With LDA, we obtain for L10-ordered MnIr (remark: doubtful: it includes the strain energy of another functional's geometry) a formation energy of -0.1 eV/atom.
With PBEsol, we obtain for Mn2HgTe3 [I-4m2] (no spin) an electronic density of states near the Fermi level (within about 0.4 eV) of 1.300 states/eV per atom and a total energy relative to the ferromagnetically initialized calculation of 1058 meV per Mn atom.
With LDA, we obtain for niobium nitride (NbN) [Fm-3m, No. 225] (remark: doubtful) an electronic density of states near the Fermi level (within about 0.2 eV) of 0.432 states/eV per atom.
With PET-OMat-S (machine-learned potential), we obtain for TaNiSi2 [Pmm2] a B0 of 164 GPa.
Calculations on CoPd [P4/mmm, No. 123] with PET-OMat-S (machine-learned potential) yield a cell volume per atom of 13 Å^3/atom.
Calculations on Li₂Cu₄BiAsO₈ [P4mm, No. 99] with PW91 (remark: doubtful) yield an electronic density of states near the Fermi level (within about 0.4 eV) of 0.360 states/eV per atom.
With r2SCAN, we obtain for purple gold (AuAl₂) (under uniaxial strain of -0.5% in the [111] direction) (remark: without LO-TO splitting) a highest Γ-point phonon frequency of 266 cm⁻¹.
Calculations on HfZrTiSe₆ [P3m1, No. 156] with rev-vdW-DF2 yield a cell volume per atom of 24 Å^3/atom.
Calculations on a 2D slab of Ga₂SeS (isotropic in-plane strain of +4.5%) with PBEsol yield a calculated band gap of 1.3 eV.
With PBE, we obtain for Sn₂GeSiN₄ [Pmc2₁, No. 26] a calculated band gap of 0.6 eV.
Calculations on Y₄MnCuTi₂O₁₂ [P-1, No. 2] (biaxially strained by -4.5% in the (001) plane) with PBE yield an a of 5.094 Å, a b-axis lattice constant of 5.505 Å, a lattice parameter c of 8.024 Å, a crystallographic density Dx of 5.627 g/cm3, a mean nearest-neighbour distance of 1.995 Å and a shortest Mn nearest-neighbour distance of 1.899 Å.
Calculations on zinc hexafluorostannate (ZnSnF₆) [Pm, No. 6] (+2% biaxial strain parallel to (100), zero out-of-plane strain) with PBE+D3(BJ) yield a CBM effective mass of 0.48 m_e.
Calculations on Sc₂InAlO₆ [P-6m2, No. 187] with SevenNet-0 (machine-learned potential) yield a formation energy of -2.9 eV/atom.
With PBE, we obtain for ScBSb₂ [Cm, No. 8] a cell volume per atom of 21 Å^3/atom.
Calculations on Sn₃S₂Se₄ [P-3m1, No. 164] with r²SCAN+D3(BJ) yield a calculated direct band gap of 1.260 eV.
With PBE, we obtain for HZO (HfZrO₄) [Pmmn, No. 59] an a of 3.605 Å, a b-axis lattice constant of 3.606 Å, a lattice parameter c of 10.51 Å, a crystallographic density Dx of 8.113 g/cm3, a mean nearest-neighbour distance of 2.071 Å and a shortest O nearest-neighbour distance of 2.066 Å.